Calculated properties

crystal & symmetry & system & functional & remark & result \\
\hline
IrGe4 & P3121 & Lu substituting for Ir, 1 in 6 & HSE06 & - & mean density of states in a window of roughly ±0.4 eV centred on E_F 0.233 states/eV per atom \\
Cu2MoCl6 & R3 & 2D sheet, 2 layers & HSE06+D3(BJ) & doubtful & calculated energy gap 0.66 eV \\
TaSi2C3 & Cm & Ta-site W (WTa) (site 2 of 2), 1 in 6 & r2SCAN & - & length of lattice vector a 12.04 Å; lattice constant b 3.165 Å; lattice constant c 7.649 Å; average distance from the dopant site to its 4 nearest neighbors 2.056 Å; relative change in volume per atom -0.653 % \\
CaVAs2O8 & C2/m & - & EV93 & doubtful & hole effective mass m_h* harmonically averaged over directions 2.414 m₀ \\
SrBiO2Br & P21/m & Bi-site Ti (TiBi), 1 in 6 & PET-OMat-S (machine-learned potential) & - & energy of substitution -2.94 eV \\
Cs7RbAs2I2 & Pm & - & PBEsol & - & volume per atom 55.4 Å³ per atom \\
MgAl6HfN8 & C2/m & Al-site In (InAl) (site 1 of 3), 1 in 12 & PET-MAD-S 1.6+D3(BJ) (machine-learned potential) & - & energy of substitution 4.37 eV \\
ordered K0.75Na0.25H & Pm-3m & - & r2SCAN+D3(BJ) & doubtful: the cell and its end members may not have kept one structure & ΔE_mix vs. Fm-3m KH and Fm-3m NaH 39.44 meV atom⁻¹ \\